Simulation summary

monoclinic O4 W1 Zn2 (space group C2/c, #15), (001) surface plane, d_slab = 6.5 Å / r2SCAN (remark: doubtful: the cells may differ in a second way, such as a distortion that only some of them made, so their differences needn't come from the stated change) / ionization energy 5.28 eV
monoclinic As1 Ga1 Mg1 (space group C2, #5), (100) surface plane, d_slab = 11.1 Å / HSE06 / electron affinity (EA) 4.09 eV
monoclinic ordered In0.3Ga0.1Al0.6As0.6Sb0.4 (space group C2, #5) / HSE06 / ρ_calc 4.654 g cm⁻³ / average distance from each atom to its closest neighbor 2.560 Å / unit-cell parameter a 5.999 Å / unit-cell edge length b 29.99 Å / lattice parameter c 5.999 Å / β (conventional cell) 90.00 degrees
trigonal C1 Ga1 Hf1 Ta1 (space group P-3m1, #164), (10-10) surface plane, d_slab = 13.7 Å / r2SCAN / work function 4.04 eV
orthorhombic Hf2 Mo1 Zn2 (space group Cmmm, #65), (100) surface plane, d_slab = 5.4 Å / PET-MAD-S 1.6 (machine-learned potential) / surface formation energy 2.01 J/m²
Al5PAsSb3 (space group Imm2), (100) surface, 8.4 Å film / PBEsol / surface formation energy 0.67 J/m²
cubic Cr6 Ga1 Ge1 (space group Pm-3, #200), substitutional tin on the gallium site, site fraction 1/4 / PBEsol / ΔE_sub 1.36 eV
monoclinic Ag1 Au2 C6 Na3 (space group C2/m, #12) / PBEsol / electron effective mass m* 0.28 m_0
trigonal ordered Rb0.5K2.5As (space group P3m1, #156) / HSEsol / calculated electronic band gap 0.58 eV
ScPd4ZnGa2 (space group Immm) / LDA / electronic density of states near the Fermi level (within about 0.4 eV) 0.391 states/eV per atom
In2Ga3P4As (space group Cm) / HSE06 / calculated minimum direct energy gap 1.601 eV
tetragonal Ag1 Bi1 S1 Te1 (space group P4/nmm, #129), (100) surface plane, d_slab = 9.4 Å / HSE06 / ionization energy 5.61 eV